Computed values

CaCl2·6H2O in P321 was studied in r²SCAN and r²SCAN+rVV10, where its static dielectric constant κ equals 6.8.
Within DFT (PBEsol), gadolinium tantalate in P2/c is found to have a static dielectric constant κ of 17.1.
Within DFT (r2SCAN), SrY2Si3O10 in P-1 is found to have a static dielectric constant κ of 9.8.
Within r²SCAN+U and HSE06, Mn3Ta2O8 in I41/a is found to have a static dielectric constant κ of 65.5.
Within r²SCAN+U and HSE06, ScIn2CrO6 in R3 is found to have a static dielectric constant κ of 13.9.
Within DFT (r2SCAN), Cu3TaTeSe3 in R3m is found to have a static dielectric constant κ of 7.3.
silver copper sulfide in Cmcm was studied in DFT (r2SCAN), where its static dielectric constant κ equals 12.7.
Within r²SCAN+U and HSE06, BaY2NiO5 in Immm is found to have a static dielectric constant κ of 21.9.